{"formula": "Rh(111) with no preadsorbed species", "case": "loss peak (mostly the C-H stretch of CH2 bonded to C and two Rh) in the infrared difference spectrum (after less before, reacting groups only, field normal to the surface, 20 cm-1 line width) of the step Et* + H* → C2H6 (earlier: C2H6 dissociates at a bond to H), 1.0 nm² surface cell", "xc": "r2SCAN+rVV10", "remark": "such values missed their lab check in r2SCAN+rVV10; the product may have lower forms", "harmonic wavenumber [cm-1]": 2288}
{"formula": "HCOO on Cp-precovered Ir(211) (1.6 Cp/nm²)", "case": "supercell area of 1.82 nm²", "xc": "r2SCAN+rVV10//rev-vdW-DF2", "remark": "the same calculation in rev-vdW-DF2 missed its lab check on clean surfaces", "formation energy (against H2O(g), CH4(g) and H2(g)) [eV]": 0.48}
{"formula": "bare (0001)-oriented ruthenium surface", "case": "C atom (bonded to H and 2 C, and to Ru of the surface; one of 4 alike) of intact adsorbed RuCp2, coverage 0.99 × 10¹⁴ cm⁻²", "xc": "RPBE ΔSCF on r2SCAN+rVV10 geometries", "remark": "its lab check passed, but had no case like this; partly dissociated, with a bond stretched by over 18%", "core-level C 1s binding energy (from the Fermi level, calibrated to one measured line) [eV]": 284.14}
{"formula": "rhenium", "sg": "P63/mmc, hexagonal", "case": "Li_Re at the (0001) I2 stacking fault", "xc": "r²SCAN", "remark": "this method missed its lab check", "change in the fault energy per 1% of sites (estimated for a dilute random solution) [mJ/m²]": -5.4}
{"formula": "reaction H2* → 2 H* on Al-terminated γ-TiAl(110) precovered with 4.4 N(CH3)2 per nm²", "case": "supercell area of 1.37 nm²", "xc": "rev-vdW-DF2", "remark": "the saddle is mainly another motion than the bond's breaking", "H-H distance in the transition state (breaking bond) [Å]": 0.77, "magnitude of the transition state's imaginary frequency (rigid slab) [cm-1]": 380, "net Bader charge on the adsorbate in the transition state [e]": -0.11, "zero-point correction to the forward barrier [eV]": 0.03}
{"formula": "reaction Si3H8* → SiH3SiH2* + SiH3* on Ni-terminated δ-Ni2Si(100) (axes b < a < c) precovered with 13.4 Si per nm²", "case": "supercell area of 1.05 nm²", "xc": "optB88-vdW//rev-vdW-DF2", "remark": "not checked against measurements; the surface itself rearranges", "reaction energy (each species adsorbed separately) [eV]": -1.38}
{"formula": "GaN(10-10), with one NH2 on each top Ga and one H on each top N", "case": "band of the bend of NH bonded to three Ga (the higher in wavenumber of 2 such; one mode per cell) at the reacting site before the step N-H* + SiMe3(NMe2) → N-SiMe3* + HNMe2, 1.0 nm² cell", "xc": "r2SCAN+rVV10", "remark": "not checked against measurements", "infrared intensity (per cell, field normal to the surface) [km/mol]": 0.0}
{"formula": "TiN(111) with a full NH adlayer extending the nitrogen sublattice", "case": "S atom (in F4S, which has no bond to the surface; bonded to 4 F) of reacted SF6 (split into F4S (with no bond to the surface) and 2 × F (on Ti)), coverage 1.08 × 10¹⁴ cm⁻²", "xc": "r2SCAN ΔSCF on r2SCAN+rVV10 geometries", "remark": "not checked against measurements; an idealized termination; other products may be lower; a charge-transfer final state, so the main line may lie higher", "core-level S 2p3/2 binding-energy shift (relative to S bonded to 6 F in gaseous SF6, after adding the adsorbate-free surface's work function) [eV]": -9.20, "final-state (screening) part of the S 2p3/2 shift (relative to S bonded to 6 F in gaseous SF6, after adding the adsorbate-free surface's work function) [eV]": -4.05}